Calculated properties

non-crystalline In-Ga oxide of metal composition In:Ga = 1:1, H on metal at an O vacancy holding one H (charge -1; with two electrons trapped on metals) / r2SCAN (remark: such values missed their lab check, which had only other elements; a learned potential made the glass; some sites may ionize in a larger cell; some sites aren't minima in HSE06; some sites include a lasting rearrangement of the glass; most sites are probably less stable than at charge +1) / size of the quadrupole coupling C_Q of ²H (mean over 33 sites) 0.066 MHz / size of the quadrupole coupling C_Q of ²H (lowest of 33 sites) 0.042 MHz / size of the quadrupole coupling C_Q of ²H (highest of 33 sites) 0.093 MHz / scatter (1σ) of the size of the quadrupole coupling C_Q of ²H (over 33 sites) 0.016 MHz / size of the quadrupole coupling C_Q of ²H (mean over the 3 sites where it's bonded to 1 Ga) 0.078 MHz / size of the quadrupole coupling C_Q of ²H (mean over the 6 sites where it's bonded to 1 In) 0.051 MHz